| Formula | Case | Theory | Remark | Lattice constant a (taken from the isolated layer and kept fixed) [Å] | Interlayer E_bind (per interface) [meV/Å²] | Electrostatic potential of the top vacuum region relative to the bottom one [mV] | out-of-plane dipole moment per unit area P_2D (positive upward) [pC/m] |
|---|---|---|---|---|---|---|---|
| 5-layer stack of MoS2 in AbA CaC AbA BcB CaC stacking | sites lettered from the bottom, anions in capitals | optB86b-vdW | not checked against measurements | 3.161 | 25.23 | -119.3 | -1.056 |